First-principles data

compound  symmetry  functional  volume [Å³/atom]
CoMoSi4  Cmmm  MACE-MPA-0 (machine-learned potential)  13